- HgPb4SnSe6 (space group C2): HSE06 hybrid DFT (remark: doubtful: it includes the strain energy of another functional's geometry) energy of mixing from Sn5HgSe6 and Pb5HgSe6 in the C2/m structure -0.825 meV/atom
- HgPbSn4Se6 (space group C2/m): HSE06 hybrid DFT (remark: doubtful: it includes the strain energy of another functional's geometry) energy of mixing from Sn5HgSe6 and Pb5HgSe6 in the C2/m structure 2.657 meV/atom
- Sn2Pb3HgSe6 (space group C2/m): r2SCAN meta-GGA (remark: doubtful: the cell and its end members may not have kept one structure) energy of mixing from Sn5HgSe6 and Pb5HgSe6 in the C2/m structure 3.062 meV/atom